Calculated properties

compound	symmetry	functional	remark	result
monoclinic C6H9NO6	Cc	r²SCAN+rVV10	-	C46 0.3 GPa
rhombohedral Y2Ru3Ga	R-3m	r2SCAN	-	nearest-neighbour Ru–Ga distance 2.64 angstrom; nearest-neighbour Y–Ru distance 3.09 angstrom
Sc3ZnIn	Cmcm	r2SCAN	-	partial DOS of Sc 3d states at E_F per eV and Sc atom 0.71; partial DOS of Zn 3d states at E_F per eV and Zn atom 0.008; partial DOS of In 5s states at E_F per eV and In atom 0.006; partial DOS of In 5p states at E_F per eV and In atom 0.088
tetragonal CaAu2GaAl	I-4m2	r2SCAN	-	Bader volume averaged over Ca sites 14.4 Å³; Bader volume averaged over Au sites 30.9 Å³; Bader volume averaged over Ga sites 16.3 Å³; Bader volume averaged over Al sites 9.2 Å³
orthorhombic ZnNpO4	Cmmm	r2SCAN	-	atomic volume 12.3 Å^3/atom
orthorhombic Y2CuScTe5	Cmc2_1	r²SCAN+rVV10	-	hole mass along the a-axis 0.20 mₑ; c-axis hole effective mass 0.94 mₑ; m_h* (∥ b) 1.1 mₑ
Ca2Ni4ZnGa3	P-4m2	r2SCAN	-	nearest-neighbour Ni–Ga distance 2.37 angstrom; nearest-neighbour Ni–Zn distance 2.42 angstrom; nearest-neighbour Ca–Ni distance 3.13 angstrom
Pr2US5	Pnma	r2SCAN	-	onset of opposite-spin states below the top of the valence band 1.06 eV; spin splitting between the conduction band edges 0.31 eV
monoclinic NaTbP4O12	P2_1/c	HSE06	4f levels left out	calculated minimum direct band gap 7.71 eV
triclinic Cr4OF11	P1	r²SCAN+U	-	C44 81.5 GPa; C55 80.5 GPa; C66 55.9 GPa; C14 -44.9 GPa; C15 -1.4 GPa; C16 2.4 GPa
rhombohedral InCr(BO3)2	R-3	HSE06	-	calculated minimum direct band gap 5.03 eV
ZrNi4Zn8	I4/mmm	r2SCAN	-	average Bader charge of Zr 1.59 e; average Bader charge of Ni -0.43 e; average Bader charge of Zn 0.02 e
trigonal Ca6N3HBr2	P-3m1	r2SCAN	-	nearest-neighbour Ca–N distance 2.44 angstrom; nearest-neighbour Ca–H distance 2.68 angstrom; nearest-neighbour Ca–Br distance 3.07 angstrom
hexagonal Ti3MnCu2Al3	P-62m	r2SCAN	-	Re ε_r at 633 nm wavelength -3.0; imaginary part of the relative permittivity at 633 nm 30
tetragonal Fr2KMnF6	I4/mmm	r²SCAN+U	-	net magnetization 0.40 μ_B/atom
Hf2ZrGeO8	I-42m	r²SCAN shifted to the HSE06 gap	-	refractive index at 589 nm (E ⊥ c) 2.11; refractive index for 589 nm light polarised parallel to the c-axis 2.05